Simulation summary

Q: What does DFT (r2SCAN) give for RaAc2PdO5 (P4/mbm)?
A: The shortest Pd–O bond length is 2.02 angstrom, the shortest Ac–O bond length is 2.44 angstrom and the shortest Ra–O bond length is 3.02 angstrom.

Q: What does DFT (r2SCAN) give for orthorhombic ZrNiAl (No. 62)?
A: The shortest Ni–Al bond length is 2.43 angstrom and the shortest Zr–Ni bond length is 2.66 angstrom.

Q: What does DFT (r2SCAN) give for tetragonal CoIrPd (No. 107)?
A: The shortest Co–Ir bond length is 2.54 angstrom and the shortest Co–Pd bond length is 2.65 angstrom.

Task: estimate the DFT (r2SCAN) result for brannerite-type MgV2O6 (No. 12).
Answer: shortest V–O bond length 1.65 angstrom and shortest Mg–O bond length 2.03 angstrom

Q: What does DFT (r2SCAN) give for orthorhombic Rb2PbO3 (No. 62)?
A: The shortest Pb–O bond length is 2.03 angstrom and the shortest Rb–O bond length is 2.80 angstrom.

Task: estimate the DFT (r2SCAN) result for monoclinic Co5Ir2 (No. 12).
Answer: shortest Co–Ir bond length 2.56 angstrom

Q: What does r²SCAN+U give for RbEuMnO3 (Cmcm)?
A: The shortest Mn–O bond length is 1.94 angstrom, the shortest Eu–O bond length is 2.35 angstrom and the shortest Rb–O bond length is 3.02 angstrom.

Q: What does r²SCAN+rVV10 give for monoclinic SrAg3Sb2 (No. 12)?
A: The shortest Ag–Sb bond length is 2.75 angstrom and the shortest Sr–Sb bond length is 3.38 angstrom.

Q: What does DFT (r2SCAN) give for Nb6Ru2Al (C2/m)?
A: The shortest Nb–Nb distance is 2.68 angstrom, the shortest Nb–Ru bond length is 2.72 angstrom and the shortest Ru–Al bond length is 2.75 angstrom.

Q: What does r²SCAN+rVV10 give for monoclinic NaUS3 (No. 11)?
A: The shortest U–S bond length is 2.43 angstrom and the shortest Na–S bond length is 2.74 angstrom.

Q: What does DFT (r2SCAN) give for orthorhombic BaSnF4 (No. 63)?
A: The shortest Sn–F bond length is 2.08 angstrom and the shortest Ba–F bond length is 2.49 angstrom.

Task: estimate the DFT (r2SCAN) result for tetragonal La2Cu3AuGa4 (No. 115).
Answer: shortest Cu–Ga bond length 2.44 angstrom, shortest Au–Ga bond length 2.57 angstrom and shortest La–Ga bond length 3.27 angstrom

Q: What does r²SCAN+rVV10 give for monoclinic PdTi2Se6 (No. 12)?
A: The shortest Pd–Se bond length is 2.44 angstrom and the shortest Ti–Se bond length is 2.56 angstrom.

Task: estimate the DFT (r2SCAN) result for orthorhombic ScGaS3 (No. 62).
Answer: shortest Ga–S bond length 2.27 angstrom and shortest Sc–S bond length 2.52 angstrom

Task: estimate the DFT (r2SCAN) result for monoclinic La3Rh4Ge2 (No. 12).
Answer: shortest Rh–Ge bond length 2.43 angstrom and shortest La–Rh bond length 3.00 angstrom

Task: estimate the DFT (r2SCAN) result for Ba2Pt4Ga3Al (P-4m2).
Answer: shortest Pt–Ga bond length 2.56 angstrom, shortest Pt–Al bond length 2.58 angstrom and shortest Ba–Pt bond length 3.42 angstrom

Task: estimate the DFT (r2SCAN) result for tetragonal Pd12Pt3Ag (No. 123).
Answer: shortest Pd–Pd distance 2.76 angstrom, shortest Pd–Pt bond length 2.76 angstrom and shortest Pd–Ag bond length 2.77 angstrom

Task: estimate the r²SCAN+rVV10 result for TlBaSeBr (R-3m).
Answer: shortest Tl–Se bond length 3.14 angstrom and shortest Ba–Br bond length 3.17 angstrom

Q: What does DFT (r2SCAN) give for Sc2Hf2Zr (Cmcm)?
A: The shortest Hf–Hf distance is 3.15 angstrom, the shortest Hf–Zr bond length is 3.16 angstrom and the shortest Sc–Sc distance is 3.18 angstrom.

Task: estimate the DFT (r2SCAN) result for UCu5 (F-43m).
Answer: shortest Cu–Cu distance 2.45 angstrom and shortest U–Cu bond length 2.91 angstrom

Task: estimate the DFT (r2SCAN) result for TiVCrMn (P4mm).
Answer: shortest V–Cr bond length 2.56 angstrom, shortest V–Mn bond length 2.57 angstrom and shortest Ti–Cr bond length 2.67 angstrom

Q: What does DFT (r2SCAN) give for orthorhombic Rb5ThF9 (No. 36)?
A: The shortest Th–F bond length is 2.31 angstrom and the shortest Rb–F bond length is 2.73 angstrom.

Q: What does DFT (r2SCAN) give for tetragonal LaAu2AlGe (No. 129)?
A: The shortest Au–Ge bond length is 2.54 angstrom, the shortest Au–Al bond length is 2.58 angstrom and the shortest La–Ge bond length is 3.30 angstrom.

Q: What does DFT (r2SCAN) give for tetragonal Mg5IrPt4 (No. 123)?
A: The shortest Mg–Ir bond length is 2.67 angstrom and the shortest Mg–Pt bond length is 2.70 angstrom.

Task: estimate the DFT (r2SCAN) result for Pd2ZrIn (Fm-3m).
Answer: shortest Pd–In bond length 2.85 angstrom and shortest Pd–Zr bond length 2.85 angstrom

Task: estimate the DFT (r2SCAN) result for Sr2MgCu2Zn (Ibam).
Answer: shortest Cu–Zn bond length 2.57 angstrom, shortest Mg–Cu bond length 2.69 angstrom and shortest Sr–Cu bond length 3.12 angstrom

Q: What does DFT (r2SCAN) give for trigonal ScPd2InGa2 (No. 164)?
A: The shortest Pd–Ga bond length is 2.56 angstrom, the shortest Sc–Ga bond length is 2.88 angstrom and the shortest Pd–In bond length is 2.96 angstrom.

Task: estimate the DFT (r2SCAN) result for tetragonal YCo9Si4 (No. 140).
Answer: shortest Co–Co distance 2.25 angstrom, shortest Co–Si bond length 2.28 angstrom and shortest Y–Co bond length 3.10 angstrom

Task: estimate the DFT (r2SCAN) result for orthorhombic Sc6Ir5Cu (No. 71).
Answer: shortest Sc–Cu bond length 2.78 angstrom and shortest Sc–Ir bond length 2.78 angstrom

Q: What does DFT (r2SCAN) give for orthorhombic NaCdAlF6 (No. 62)?
A: The shortest Al–F bond length is 1.76 angstrom, the shortest Cd–F bond length is 2.25 angstrom and the shortest Na–F bond length is 2.27 angstrom.

Q: What does DFT (r2SCAN) give for WNi6Cu (P4/mmm)?
A: The shortest Ni–Cu bond length is 2.49 angstrom, the shortest Ni–Ni distance is 2.49 angstrom and the shortest W–Ni bond length is 2.50 angstrom.

Task: estimate the DFT (r2SCAN) result for hexagonal ordered Hf0.5Ti0.5N (No. 194).
Answer: shortest Hf–N bond length 2.19 angstrom and shortest Ti–N bond length 2.21 angstrom